{"formula": "a free-standing (011) film of 8 cation layers cut from polar orthorhombic (Pca21) HfO2", "case": "polar axis c, with 1 H2O taken up on each face per 37 Å² cell", "xc": "r²SCAN+rVV10", "remark": "not checked against measurements; includes the effect of the field from its faces' net charge", "half the slab's total excess 2D stress along the 5.22 Å lattice vector (tensile positive) [N/m]": -1.34, "excess in-plane normal force per unit width per face perpendicular to the 5.22 Å cell edge (positive in tension) [N/m]": 0.46, "absolute off-diagonal in-plane component of the excess stress tensor per face, with one axis along the 5.22 Å cell edge [N/m]": 0.07}